Calculated properties

CaAuGa (space group C2/m), (001) surface, 10.7 Å film | HSE06 (remark: doubtful: it includes the strain energy of another functional's geometry) | surface energy γ: 0.60 J m⁻²
ZrAu (space group P4/mmm), gold-site platinum (Pt_Au), 1 in 16 | HSE06 | ΔE_sub: -1.12 eV
CaCu4Si3 (space group P4/mmm), silicon-site bismuth (Bi_Si) (5-fold site), 1 in 12 | PBEsol | ΔE_sub: 0.78 eV
Ga7P6As (space group R3m) | HSE06 | calculated largest energy gap near the Fermi level: 2.015 eV | calculated E_LUMO − E_HOMO: 2.015 eV
Ag2Ga2GeO6 (space group C2/m) | PBEsol | polycrystalline shear wave velocity: 2.435 km/s | Debye characteristic temperature from elastic data: 350.2 K
Pb3Bi2S6 (space group C2/m), lead-site aluminum (Al_Pb) (site 3 of 3), 8.33% Al | r2SCAN (remark: doubtful: the result may have an error that comes from the set-up or the analysis) | average distance from the impurity site to the 6 nearest atoms: 2.624 Å
Ta10Ga6C (space group P-31m) | r2SCAN | average DOS within approximately ±0.4 eV of the Fermi level: 0.428 states/eV per atom
LiNbIrAl (space group F-43m), neutral iridium-on-aluminum antisite (Ir_Al), 32-atom cell | BEEF-vdW (remark: doubtful: the moment doesn't fit the electron count, so bands are partly filled on this k-mesh) | M_tot per cell: 2.881 Bohr magnetons | largest local spin magnetic moment μ_spin: 0.957 Bohr magnetons
CsBaIrH6 (space group F-43m), (110) surface, 8.8 Å film | HSE06 | surface energy γ: 0.24 J m⁻²
In3Al2PSb4 (space group R3m) | r2SCAN | length of lattice vector a: 4.438 Å | c-axis lattice parameter: 54.26 Å
Nb8RuAl3C4 (space group Imm2), niobium-site tantalum (Ta_Nb) (site 3 of 4), 12.5% Ta | TASK | average DOS within approximately ±0.4 eV of the Fermi level: 0.363 states/eV per atom
Rh2Pt (001) surface (space group I4/mmm), 11.5 Å film | HSE12 | work function: 5.32 eV
Ga2BP3 (010) surface (space group Cm), 16.3 Å film | r2SCAN | surface energy γ: 0.91 J m⁻²
NiPo (space group P63/mmc), (10-10) surface, 3.6 Å film | HSE12s (remark: doubtful: it includes the strain energy of another functional's geometry) | surface energy γ: 0.28 J m⁻²
RbAuCdS2 (space group Pcca), (001) surface, 3.5 Å film | vdW-DF3-opt1 (remark: doubtful: it includes the strain energy of another functional's geometry) | surface energy γ: 0.37 J m⁻²
MoAl5 (space group P6322), molybdenum-site copper (Cu_Mo), 1 in 8 | LDA (remark: doubtful: it includes the strain energy of another functional's geometry) | ΔE_sub: 2.05 eV
InGaSe3 (space group Cmc21) | rVV10 | formation energy: -0.51 eV/atom
Cu2GeS3 (space group Imm2), (100) surface, 9.4 Å film | PBEsol | electron affinity (EA): 4.92 eV
Mg5Rh4In (110) surface (space group P4/mmm), 4.4 Å film | HSE06 (remark: doubtful: it includes the strain energy of another functional's geometry) | surface energy γ: 1.45 J m⁻²
NiGaSnSiO6 (space group R3) | vdW-DF2 | total magnetic moment per atom: 0.15 μ_B/atom
SrW2O6 (space group C2/m), (010) surface, 17.6 Å film | r2SCAN | surface energy γ: 1.01 J m⁻²
TaFeGe (space group P63mc) | HSE06 (remark: doubtful: it includes the strain energy of another functional's geometry) | formation energy: -0.14 eV/atom
MnAl3 (space group Fmmm) | r2SCAN | bulk modulus B: 121 GPa
ZrSn3O8 (space group I-42m) | PBEsol | formation energy: -2.08 eV/atom